DFT results

Task: estimate the HSE06@PBE result for SnGeSi2O8 (Pmmm).
Answer: calculated E_gap 4.26 eV